LaY5As6 (space group #12); r2SCAN; density of states within about 0.4 eV of the Fermi energy 0.084 states/eV per atom